| formula | space group | system | functional | result |
|---|---|---|---|---|
| barium aluminum oxide (Ba3Al4O9) | R-3m, No. 166 | - | MACE-MPA-0+D3(BJ) (machine-learned potential) | softest optical mode frequency at q = 0 (negative if unstable) 56.06 cm⁻¹ |
| ordered CdS0.375Se0.625 | R3m, No. 160 | - | PBEsol | softest optical mode frequency at q = 0 (negative if unstable) 17.46 cm⁻¹; average κ_L at 300 K 5.763 W/m·K; κ_L (⊥ c, 300 K) 5.861 W/m·K; lattice thermal conductivity in the c direction at 300 K 5.568 W/m·K; isotopically pure lattice thermal conductivity κ_pure at 300 K, averaged over x, y and z 5.896 W/m·K |
| Bi2 Ge1 Sn1 Te5 | R3m, No. 160 | under uniaxial strain of +1.6% in the [1-100] direction | r²SCAN+rVV10 | softest optical mode frequency at q = 0 (negative if unstable) 24.19 cm⁻¹ |
| Ga1 In3 S1 Se3 | R3m, No. 160 | - | r²SCAN+D3(BJ) | softest optical mode frequency at q = 0 (negative if unstable) 17.90 cm⁻¹ |
| ordered Zn0.8Hg0.2Te | R3m, No. 160 | lattice parameters set to Cd4HgTe5 values | r2SCAN | softest optical mode frequency at q = 0 (negative if unstable) 22.79 cm⁻¹ |
| TaNbPt2 | C2/m | +0.8% biaxial strain in the (001) plane | r2SCAN | softest optical mode frequency at q = 0 (negative if unstable) 63.83 cm⁻¹ |
| V-Mo-Al-Zn compound V6Mo3Al2Zn | Immm, No. 71 | - | HSE06 | softest optical mode frequency at q = 0 (negative if unstable) 105.6 cm⁻¹ |
| pyrite titanium dioxide | - | - | PBEsol | softest optical mode frequency at q = 0 (negative if unstable) -243.3 cm⁻¹ |